[DFT (r2SCAN)] Al2Ni2Y (I4/mmm): field gradient Vzz (Y) = 2.63 ×10²¹ V/m², field gradient's asymmetry (Y) = 0.00
[DFT (r2SCAN)] Fe2P2Zr (I4/mmm): field gradient Vzz (P) = 4.79 ×10²¹ V/m², field gradient's asymmetry (P) = 0.00
[DFT (r2SCAN)] Ga6Ni3Y2 (P-62m): field gradient Vzz (Y) = -1.94 ×10²¹ V/m², field gradient's asymmetry (Y) = 0.00, field gradient Vzz (Ni) = 0.93 ×10²¹ V/m², field gradient's asymmetry (Ni) = 0.70, quadrupole coupling size (Ni) = 3.63 MHz, highest NQR line (Ni) = 1.96 MHz
[r2SCAN+U+rVV10] NaLiCo2Cl6 (C2/c): field gradient Vzz (Na) = 0.185 ×10²¹ V/m², field gradient's asymmetry (Na) = 0.59, quadrupole coupling size (Na) = 0.465 MHz, highest NQR line (Na) = 0.245 MHz, field gradient Vzz (Li) = -0.09 ×10²¹ V/m², field gradient's asymmetry (Li) = 0.29
[r2SCAN+rVV10] AgRbTe3Th (Cmcm): field gradient Vzz (Rb) = -0.28 ×10²¹ V/m², field gradient's asymmetry (Rb) = 0.80, quadrupole coupling size (Rb) = 0.917 MHz, highest NQR line (Rb) = 0.506 MHz, field gradient Vzz (Ag) = -1.42 ×10²¹ V/m², field gradient's asymmetry (Ag) = 0.12
[DFT (r2SCAN)] CrFe6Mn2 (C2/m): field gradient Vzz (Cr) = 0.59 ×10²¹ V/m², field gradient's asymmetry (Cr) = 0.18, quadrupole coupling size (Cr) = 2.15 MHz, highest NQR line (Cr) = 1.08 MHz, field gradient Vzz (Mn) = 1.77 ×10²¹ V/m², field gradient's asymmetry (Mn) = 0.55
[DFT (r2SCAN)] Sc2MgGaN (P4/mmm): field gradient Vzz (N) = 1.76 ×10²¹ V/m², field gradient's asymmetry (N) = 0.00, quadrupole coupling size (N) = 0.871 MHz, highest NQR line (N) = 0.654 MHz
[DFT (r2SCAN)] Y12Co6Bi (Im-3): field gradient Vzz (Bi) = 0.00 ×10²¹ V/m²